formula	space group	theory	result
tetragonal TaCO4	#136	r²SCAN	calculated bandgap 3.66 eV
(121)-oriented olivine-type Al2BeO4 surface	-	r²SCAN	ionisation energy 7.18 eV
KFeO2	C2/c	r2SCAN+U	mass density 2.98 g cm⁻³
tetragonal Ru3Si	#123	r²SCAN	enthalpy of formation -0.25 eV per atom